Simulation summary

DFT-PBE gives the (110) surface of YCu (Pm-3m) (9.8 Å film) an average nearest-neighbour interatomic distance of 2.861 angstrom, a distance between the top and bottom atomic planes of the slab of 7.462 angstrom and a closest atom–atom distance of 2.842 angstrom.

DFT-PBEsol gives the (100) surface plane of orthorhombic vanadium niobium selenide VNbSe<sub>4</sub> (No. 65) (t<sub>film</sub> = 17.3 Å) an average nearest-neighbour interatomic distance of 2.444 angstrom, a distance between the top and bottom atomic planes of the slab of 16.78 angstrom and a closest atom–atom distance of 2.375 angstrom.

DFT-PBE gives the (110) surface of BeZnO2 (I-42d) (6.1 Å film) an average nearest-neighbour interatomic distance of 1.675 angstrom, a distance between the top and bottom atomic planes of the slab of 4.898 angstrom and a closest atom–atom distance of 1.540 angstrom.

DFT-r2SCAN gives the (110) surface plane of cubic gallium arsenide (t<sub>film</sub> = 18.4 Å) an average nearest-neighbour interatomic distance of 2.443 angstrom, a distance between the top and bottom atomic planes of the slab of 16.51 angstrom and a closest atom–atom distance of 2.420 angstrom.

DFT-PBE gives the (10-10) surface plane of trigonal hafnium tantalum oxide HfTa<sub>2</sub>O<sub>6</sub> (No. 164) (t<sub>film</sub> = 12.6 Å) an average nearest-neighbour interatomic distance of 2.017 angstrom, a distance between the top and bottom atomic planes of the slab of 12.59 angstrom and a closest atom–atom distance of 1.889 angstrom.

DFT-PBEsol predicts that the (010) surface plane of monoclinic Ba-Sc-Ga compound BaScGa<sub>8</sub> (No. 12) (t<sub>film</sub> = 6.9 Å) has an average nearest-neighbour interatomic distance of 2.682 angstrom, a distance between the top and bottom atomic planes of the slab of 4.882 angstrom and a closest atom–atom distance of 2.535 angstrom.

DFT-PBE gives the (110) surface of Pd2GeSi (P4/mmm) (6.5 Å film) an average nearest-neighbour interatomic distance of 2.579 angstrom, a distance between the top and bottom atomic planes of the slab of 4.306 angstrom and a closest atom–atom distance of 2.425 angstrom.

DFT-PBEsol predicts that the (11-20) surface plane of rhombohedral Ga<sub>2</sub>AsSb (No. 160) (t<sub>film</sub> = 10.4 Å) has an average nearest-neighbour interatomic distance of 2.510 angstrom, a distance between the top and bottom atomic planes of the slab of 9.231 angstrom and a closest atom–atom distance of 2.416 angstrom.